Calculated properties

1. HfTaSSe$_{3}$ in P3m1, trigonal: HSEsol DOS within ~0.4 eV of E$_{F}$ 0.290 states/eV per atom
2. Rb$_{2}$MoBr$_{5}$I in I4mm, tetragonal, neutral vacant molybdenum site, 36-atom cell: vdW-DF2 DOS within ~0.4 eV of E$_{F}$ 0.379 states/eV per atom, spin polarization around the Fermi energy 86.02 %, total magnetization of the cell 6 μ_B, largest atomic spin magnetic moment 1.703 μ_B
3. Ag$_{5}$Al in P4/mmm, tetragonal: PBEsol DOS within ~0.4 eV of E$_{F}$ 0.276 states/eV per atom
4. YZrGe in I4/mmm, tetragonal, arsenic-for-germanium substitution, 1 in 10: r2SCAN DOS within ~0.4 eV of E$_{F}$ 0.967 states/eV per atom
5. Sr$_{2}$PdZn$_{5}$ in P2$_{1}$/m, monoclinic, nickel-for-zinc substitution (3-fold site), 1 in 20: PBEsol DOS within ~0.4 eV of E$_{F}$ 0.494 states/eV per atom
6. Au3Cu4 in Fmmm: HSE06 DOS within ~0.4 eV of E$_{F}$ 0.218 states/eV per atom
7. Zr$_{4}$N$_{5}$ in C2/m, monoclinic: r2SCAN DOS within ~0.4 eV of E$_{F}$ 0.202 states/eV per atom
8. PtPd$_{2}$In in P4/mmm, tetragonal, neutral indium antisite on the platinum site, 32-atom cell: TM DOS within ~0.4 eV of E$_{F}$ 0.635 states/eV per atom
9. In$_{3}$AlAs$_{3}$P in P4/mmm, tetragonal: PBEsol DOS within ~0.4 eV of E$_{F}$ 0.462 states/eV per atom
10. Hf$_{2}$Ta$_{4}$NbC$_{7}$ in I4mm, tetragonal, boron-for-carbon substitution (site 7 of 7), 14.3% B: PBEsol DOS within ~0.4 eV of E$_{F}$ 0.298 states/eV per atom
11. Sc$_{2}$Pd$_{9}$Te in P4/mmm, tetragonal: HSE06 DOS within ~0.4 eV of E$_{F}$ 0.364 states/eV per atom
12. Zr$_{2}$TiMoC$_{4}$ in P$\bar{1}$, triclinic, germanium-for-carbon substitution (next to 2 Mo, 1 Ti and 3 Zr), 1 in 16: HISS DOS within ~0.4 eV of E$_{F}$ 0.189 states/eV per atom
13. SrMgAl$_{3}$ in I$\bar{4}$m2, tetragonal: HSEsol DOS within ~0.4 eV of E$_{F}$ 0.249 states/eV per atom
14. Fe$_{13}$Ge$_{3}$ in Pm$\bar{3}$m, cubic, molybdenum-for-iron substitution (site 1 of 4), 1 in 26: r2SCAN DOS within ~0.4 eV of E$_{F}$ 0.704 states/eV per atom, spin polarization around the Fermi energy -38.57 %, total magnetization of the cell 57.65 μ_B, largest atomic spin magnetic moment 2.791 μ_B
15. La$_{5}$Si$_{3}$O in Fmmm, orthorhombic, gallium-for-silicon substitution (9-fold site), 1 in 12: r2SCAN+SOC DOS within ~0.4 eV of E$_{F}$ 0.777 states/eV per atom
16. MgRuPb$_{2}$O$_{6}$ in C2/m, monoclinic, gallium-for-lead substitution, 1 in 6: PBEsol DOS within ~0.4 eV of E$_{F}$ 0.371 states/eV per atom, spin polarization around the Fermi energy 0.19 %, total magnetization of the cell 5.068 μ_B, largest atomic spin magnetic moment 1.278 μ_B
17. L21 HfNi$_{2}$Sn, scandium-for-hafnium substitution, 1 in 8: HSE06 DOS within ~0.4 eV of E$_{F}$ 0.331 states/eV per atom
18. ZrTi6Sb6 in P6/mmm: optB88-vdW DOS within ~0.4 eV of E$_{F}$ 0.601 states/eV per atom
19. Ti$_{2}$Zn$_{5}$Sn in Pbam, orthorhombic, cadmium-for-zinc substitution (site 3 of 3), 1 in 20: GAM DOS within ~0.4 eV of E$_{F}$ 0.445 states/eV per atom
20. full-Heusler Co$_{2}$FeAl, lithium-for-cobalt substitution, 25% Li: HSE06 DOS within ~0.4 eV of E$_{F}$ 0.272 states/eV per atom, spin polarization around the Fermi energy -13.33 %, total magnetization of the cell 10.19 μ_B, largest atomic spin magnetic moment 3.158 μ_B
21. Hf2ZrV2Se10 in C2/m, P substituting for Se (next to 2 Hf and 1 V), 10% P: MGGAC DOS within ~0.4 eV of E$_{F}$ 0.328 states/eV per atom, spin polarization around the Fermi energy 50.08 %, total magnetization of the cell 1.344 μ_B, largest atomic spin magnetic moment 1.560 μ_B
22. ScCuAlIn in Pmmm, orthorhombic: PBEsol DOS within ~0.4 eV of E$_{F}$ 0.537 states/eV per atom
23. Zr$_{4}$InC$_{2}$S in P$\bar{6}$m2, hexagonal, neutral carbon self-interstitial, 32-atom cell: PBEsol (remark: doubtful: the average over energy may be far from the value at the Fermi level itself, and can even change the other way) DOS within ~0.4 eV of E$_{F}$ 0.333 states/eV per atom
24. Al2GeSe in Pmmm: PBEsol DOS within ~0.4 eV of E$_{F}$ 0.266 states/eV per atom